According to r2SCAN, the O-site F dopant in amorphous InGaZnO (In/Ga/Zn = 3/1/2) (charge -1, as a fluoride ion, with two electrons trapped near it, with F bonded to Zn at 2.03 Å, In at 2.21 Å, In at 2.50 Å) (remark: a learned potential made the glass; in a larger cell the conduction band may take its electrons) has a highest harmonic vibrational frequency of the defect atoms (host fixed) of 359 1/cm and an AIM charge q(F) of that atom of -0.81 e.
According to r2SCAN, the Σ11 (77-1)/(-5-57)[1-10] asymmetric tilt grain boundary in fcc Ag (remark: not checked against measurements; a lower structure may exist; the work of separation may be too high; may not be converged; may depend on the cell's size) has a work of separation of 1.63 J m-2.